Simulation summary

formula & space group & theory & total energy per atom referenced to the wurtzite (B4) structure [meV atom⁻¹] \\
\hline
BN & P$\bar{6}$m2 & DFT (LDA) & 44.68 \\
B1 ZnO & - & rigid-ion Morse (force field) & -57.01 \\
ZnTe & R3m & DFT-PBEsol & -4.95 \\
zinc-blende CdSe & F-43m & MACE-MPA-0 (machine-learned potential) & 3.14 \\